{"compound": "AlPd2Sr", "space_group": "P6_3/mmc", "system": "neutral missing Al atom (v(Al)), 32-site supercell, all Δμ = 0 relative to the elemental phases", "method": "OFR2", "remark": "doubtful: it includes the strain energy of another functional's geometry", "formation energy [eV]": 2.60}